Computed values

HSE03 run on SnGeTi₂O₆ (space group Pm) (remark: doubtful: it includes the strain energy of another functional's geometry) finished: energy relative to the composition-weighted average of SnTiO₃ and GeTiO₃ in their P21/m forms = 5.004 meV per atom